BeB₁₀C₄ (No. 5)
functional: HSE
calculated minimum vertical gap between the valence and conduction bands: 2.31 eV